DFT results

1. gas-phase abstraction by O from Ir(N,N'-dimethylacetamidinate)(CO)2, giving Ir(CH3NC(CH2)NCH3)(CO)2 + OH, Me-amd: N,N'-dimethylacetamidinate: ωB97M-V//ωB97X-D3(BJ) (remark: this method missed its lab check on activation energies) ΔH‡(298 K) relative to separated reactants on the triplet surface -24.4 kJ mol⁻¹